Crystal & Space group & Theory & Density of states N(E) averaged over approximately E_F ± 0.2 eV [states/eV per atom] & Average Fermi velocity [10⁵ m/s] & Free-carrier plasma energy averaged over all directions [eV] & Orientation-averaged ρλ product [10⁻¹⁶ Ω m²] \\
\hline
LiRuIn2 & Fm-3m, No. 225 & r²SCAN & 0.476 & 6.742 & 6.073 & 9.945 \\